[HSE06 with spin–orbit coupling] AlP/AlAs1−xPx (x = 0.625), strained to GaAs0.5P0.5 (001): conduction band offset ΔEc (positive if lower in AlP) = 0.166 eV, valence band offset ΔEv (positive if lower in AlAs0.375P0.625) = -0.189 eV, calculated Eg(AlP) = 2.10 eV, calculated Eg(AlAs0.375P0.625) = 2.07 eV
[r²SCAN+rVV10] trigonal Sb2Te (0001) with a cubic LaRh2 (100) overlayer: work of separation = 2.11 J m⁻², d_min (film–substrate) = 2.54 Å, contact potential difference V_CPD = -0.432 eV
[r²SCAN+rVV10] Pm-3m RuAl(100) on Fm-3m MgO(100): d_min (film–substrate) = 2.22 Å, interface dipole barrier = 1.43 eV
[r²SCAN+rVV10] Pm-3m YB6(111) on P63/mmc Hf(0001): work of separation = 3.39 J m⁻², d_min (film–substrate) = 2.30 Å, contact potential difference V_CPD = -0.359 eV
[r²SCAN+rVV10] fcc Pt (111) with a fcc Al (111) overlayer: work of separation = 5.39 J m⁻², d_min (film–substrate) = 2.53 Å, contact potential difference V_CPD = -1.77 eV
[r²SCAN+rVV10 with HSE06 band edges] Ir (111)/CaWO4 (001) interface: Schottky barrier Φn = 1.66 eV
[r²SCAN+rVV10 with HSE06 band edges] PtTeSe on ZrNBr: conduction band offset ΔEc (positive if lower in ZrNBr) = -0.0690 eV
[r2SCAN] a-SiO2/a-HfO2 (oxide layer: 50% Be + 50% Yb) (remark: a learned potential made the glass): gate threshold voltage shift = 0.026 V, increase in stack thickness = 1.78 Å, formation energy E_f per cation (crystalline oxide reference) = 0.292 eV
[r²SCAN+rVV10] Sb (0001)/1L GaTe junction: unrelaxed work of adhesion = 0.210 J m⁻², vertical separation dz at the interface = 3.72 Å, WF of the contact = 4.07 eV, change in vacuum level upon adsorption of the 2D material = -0.118 eV
[r²SCAN+rVV10] monolayer ZrS2 on RuAl(110) (remark: the sheet didn't stay whole): unrelaxed work of adhesion = 2.16 J m⁻², vertical separation dz at the interface = 2.05 Å, WF of the contact = 4.84 eV, change in vacuum level upon adsorption of the 2D material = 0.327 eV
[r2SCAN] HfLa/a-SiO2 gate stack (remark: a learned potential made the glass): metal gate effective work function = 3.09 eV, electrode work function (WF) after interface cleavage = 2.69 eV, unrelaxed W_sep = 2.71 J m⁻²
[r²SCAN+rVV10 with HSE06 band edges] Pm-3m RuAl(110) on Fm-3m CaF2(111) (remark: this method failed a lab check: a barrier's change between two metals on one substrate): Schottky barrier Φn = 3.58 eV, Schottky barrier Φp = 5.91 eV